Calculated properties

Si vacancy near the interface of SiO2 on 4H-SiC(11-20), at a depth of 6.8 Å in the 4H-SiC from interface 2, site bound to 4 C by DFT-r2SCAN (remark: one site in one model; the defect moves or rebonds away from this site; the same calculation in HSE06 missed its lab check) -> +2/+1 trap level above the valence band edge of 4H-SiC 0.94 eV, +1/0 trap level above the valence band edge of 4H-SiC 1.63 eV, 0/-1 trap level above the valence band edge of 4H-SiC 1.23 eV